r²SCAN+rVV10 run on MgCl2(10-14), ligand transfer Cl* + SiI(CH3)3 → I* + SiCl(CH3)3, which hands I to a top Mg atom (originally bonded to 5 Cl), cell area 1.56 nm² finished: bond length of the newly formed I–Mg bond in the product state = 2.76 Å